the gas-phase dissociative ionization e⁻ + GeH(OH)2 → Ge(OH)2⁺ + H + 2 e⁻; CCSD(T)//ωB97X-D3(BJ) (remark: not checked against measurements); thermochemical reaction threshold ΔE(0 K): 10.84 eV
electron-impact cracking of HOCH2CH2OH gas to HOCHCH2OH⁺ + H + 2e⁻, parent molecule: ethylene glycol; r²SCAN-D4//ωB97X-D3(BJ); thermochemical reaction threshold ΔE(0 K): 10.48 eV
gas-phase dissociative electron attachment e⁻ + Rh(OMe)2 → Rh(OMe) + OCH3⁻; ωB97M-V//ωB97X-D3(BJ) (remark: not checked against measurements); thermochemical reaction threshold ΔE(0 K): 1.44 eV
gas-phase ion-pair dissociation e⁻ + YFCl2 → YCl2⁺ + F⁻ + e⁻; B2GP-PLYP-D3(BJ)//ωB97X-D3(BJ) (remark: not checked against measurements); thermochemical reaction threshold ΔE(0 K): 9.98 eV